DFT results

Calculations on a Ga atom (bonded to 5 O; 3.69 Å from the defect) at an O vacancy (charge 0; the missing O was bonded to 2 Ga and 1 Zn; nearest metals Zn at 1.5 Å, Ga at 1.6 Å, Ga at 2.5 Å, Zn at 3.0 Å and Ga at 3.3 Å) in gallium zinc oxide (amorphous, 1 Ga per 1 Zn) with DFT (r2SCAN) (remark: such values missed their lab check; a learned potential made the glass) yield a ⁷¹Ga NMR quadrupolar coupling parameter C_Q of -21.2 MHz and an EFG tensor asymmetry of 0.58.
With HSE06 on r²SCAN geometries, we obtain for a Ga atom (bonded to 4 O; 3.71 Å from the defect) at interstitial H (charge -1; as H on metal; nearest metals Ga at 1.7 Å, Zn at 1.8 Å, Ga at 2.8 Å, Ga at 3.0 Å and Ga at 3.1 Å) in amorphous In-Ga-Zn oxide (In:Ga:Zn = 1:4:1) (remark: such values missed their lab check; a learned potential made the glass; usually not the lowest form at this charge) a ⁷¹Ga NMR quadrupolar coupling parameter C_Q of 13.2 MHz.
With DFT (r2SCAN), we obtain for a Ga atom (bonded to 4 O at 1.79 to 1.86 Å) in a-In–Ga–Zn–O with cation ratio In:Ga:Zn = 3:2:1 (quenched, defect-free, sample ID 4) (remark: such values missed their lab check; a learned potential made the glass) a ⁷¹Ga NMR quadrupolar coupling parameter C_Q of 11.3 MHz and an EFG tensor asymmetry of 0.86.
Calculations on a Ga atom (bonded to 4 O at 1.81 to 1.91 Å) in amorphous In-Ga-Zn oxide (In:Ga:Zn = 1:2:1) (defect-free, quenched sample 5) with HSE06 on r²SCAN geometries (remark: such values missed their lab check; a learned potential made the glass) yield a ⁷¹Ga NMR quadrupolar coupling parameter C_Q of 12.6 MHz.
Calculations on a Ga atom (with a share of the trapped electrons; neighbours O at 1.85, 1.94 and 2.00 Å; nearest metal Ga at 2.47 Å; 0.93 Å from the defect) at an O vacancy (charge 0; the missing O was bonded to 2 Ga and 1 Zn; nearest metals Ga at 0.9 Å, Ga at 2.0 Å, Zn at 2.2 Å, Zn at 2.9 Å and Ga at 3.2 Å) in a-In–Ga–Zn–O with cation ratio In:Ga:Zn = 2:3:1 with HSE06 on r²SCAN geometries (remark: such values missed their lab check; a learned potential made the glass; includes a lasting rearrangement of the glass) yield a ⁷¹Ga NMR quadrupolar coupling parameter C_Q of -23.8 MHz and an EFG tensor asymmetry of 0.69.
Calculations on a Ga atom (bonded to 4 O; 3.70 Å from the defect) at an O vacancy holding one H (charge -1; as H on metal; the missing O was bonded to 2 Ga and 1 Zn; nearest metals Ga at 1.4 Å, Ga at 1.8 Å, Zn at 2.8 Å, Ga at 3.2 Å and Ga at 3.3 Å) in amorphous Ga-Zn oxide (Ga:Zn = 5:1) with HSE06 on r²SCAN geometries (remark: such values missed their lab check; a learned potential made the glass; metals trap two of the electrons) yield a ⁷¹Ga NMR quadrupolar coupling parameter C_Q of 26.0 MHz.
With DFT (r2SCAN), we obtain for a Ga atom (bonded to 5 O; 3.43 Å from the defect) at interstitial H (charge +1; as a hydroxyl; nearest metals Zn at 2.4 Å, Zn at 2.4 Å, Zn at 2.5 Å, In at 2.8 Å and Ga at 2.8 Å) in a-In–Ga–Zn–O with cation ratio In:Ga:Zn = 1:3:6 (remark: such values missed their lab check; a learned potential made the glass; includes a lasting rearrangement of the glass) a ⁷¹Ga NMR quadrupolar coupling parameter C_Q of 8.4 MHz and an EFG tensor asymmetry of 0.88.
Calculations on a Ga atom (bonded to 4 O; 3.84 Å from the defect) at an O vacancy holding one H (charge -1; as H on metal; the missing O was bonded to 3 Ga; nearest metals Ga at 1.6 Å, In at 2.2 Å, Ga at 2.3 Å, Ga at 2.9 Å and Ga at 3.4 Å) in indium gallium oxide (amorphous, 1 In per 2 Ga) with HSE06 on r²SCAN geometries (remark: such values missed their lab check; a learned potential made the glass; metals trap two of the electrons, and in HSE06 such forms are almost never as stable as charge +1) yield a ⁷¹Ga NMR quadrupolar coupling parameter C_Q of 18.1 MHz.